DFT results

formula  functional  remark  result
Rh/Ti(0001) (single adatom)  DFT-PBEsol  the program warned about an electronic state  nearest-neighbor Ti distance at the lowest-energy site 2.37 Å; elevation above the unadsorbed surface's outermost atom at the energetically lowest site 1.61 Å; adatom local spin magnetic moment, magnitude, by Hirshfeld analysis at the energetically most favourable site 0.00 Bohr magnetons
a single Al adatom on bare TiN(111), ending in Ti  rev-vdW-DF2  -  nearest-neighbor Ti distance at the lowest-energy site 2.66 Å; elevation above the unadsorbed surface's outermost atom at the energetically lowest site 2.03 Å; Bader charge at the lowest-energy site -0.52 e; adatom local spin magnetic moment, magnitude, by Hirshfeld analysis at the energetically most favourable site 0.00 Bohr magnetons
single Ti adatom on a pseudomorphic Ti bilayer on the Ta(110) surface  DFT-PBEsol  the added element's arrangement is assumed  nearest-neighbor Ti distance at the lowest-energy site 2.20 Å; elevation above the unadsorbed surface's outermost atom at the energetically lowest site 1.83 Å; adatom local spin magnetic moment, magnitude, by Hirshfeld analysis at the energetically most favourable site 1.06 Bohr magnetons